Computed values

[optB88-vdW] FeIr5 (Cmmm), +2.4% uniaxial strain along [100]: density of states within about 0.4 eV of the Fermi level = 1.086 states/eV per atom, largest spin moment on one atom = 2.491 μB
[PBEsol+SOC] FeGa (Pm-3m, #221) (remark: doubtful: the result may owe much to the strain of another method's geometry): density of states within about 0.2 eV of the Fermi level = 1.282 states/eV per atom
[PET-OMAD-S (machine-learned potential)] Hf5ZrAs8 (I-4, #82): shear modulus (Hill average) = 64.57 GPa, Young's modulus (Hill average) = 164.5 GPa, highest zone-centre vibration of the computed cell = 211.4 cm⁻¹, energy of mixing from Hf3As4 and Zr3As4 in the I-43d structure = 0.246 meV/atom, Poisson's ratio (Hill average) = 0.274, longitudinal speed of sound in a polycrystal = 4.541 km/s
[DFT-r2SCAN] V4GeSn3 (P-43m) (remark: not the ground state): density = 4.516 g/cm³, mean distance to the nearest neighbour = 2.551 Å, lattice constant a = 6.150 Å, mean distance from the V site to its 4 nearest neighbours = 2.669 Å
[CAM-B3LYP] Rb2CdF2I2 (I4/mmm, #139), -0.5% biaxial strain in the (001) plane: calculated smallest direct gap = 6.454 eV
[DFT-HSE06] HfPtCuSi2 (I-4m2, #119): formation energy = -0.7 eV per atom
[rVV10] Al2S2IBr (Cm, #8) (remark: doubtful): mean electron effective mass = 0.53 electron masses
[DFT-r2SCAN] GeSi7 (Amm2): lattice constant a = 3.865 Å, lattice constant b = 7.728 Å, lattice constant c = 10.93 Å, density = 2.739 g/cm³, mean distance to the nearest neighbour = 2.358 Å
[DFT-r2SCAN] VRhGe (F-43m, #216): bulk modulus = 187 GPa
[DFT-HSE06] KLaSn2O6 (C2/m, #12): formation energy = -2.1 eV per atom
[DFT-r2SCAN] CuHg2AlS4 (I-4, #82): lowest optical phonon at the zone centre (negative if imaginary) = 36.42 cm⁻¹, mean lattice thermal conductivity at 300 K = 0.985 W/(m K), lattice thermal conductivity across the c axis at 300 K = 1.015 W/(m K), mean lattice thermal conductivity at 300 K with a single isotope of each element = 0.987 W/(m K)
[DFT-PBEsol] BaCuBiTe3 (P2_1/m, #11) (remark: without LO-TO splitting): highest zone-center phonon frequency = 162 cm⁻¹
[DFT-r2SCAN] CdHg4Se3Te2 (Imm2, #44): lattice constant a = 4.502 Å, lattice constant b = 4.503 Å, lattice constant c = 31.36 Å, density = 7.350 g/cm³, mean distance to the nearest neighbour = 2.718 Å, shortest distance from Cd to its first shell of neighbours = 2.679 Å
[DFT-PBEsol] NaZn2GaO4 (I-42m, #121): volume = 12 Å³ per atom
[DFT (LDA)] Sc2SnAs (R-3m, #166): density of states within about 0.2 eV of the Fermi level = 0.368 states/eV per atom, mean Fermi velocity = 4.947 10⁵ m/s
[MACE-MPA-0+D3(BJ) (machine-learned potential)] AsS2 (C2/m, #12) (remark: without LO-TO splitting): highest zone-center phonon frequency = 449 cm⁻¹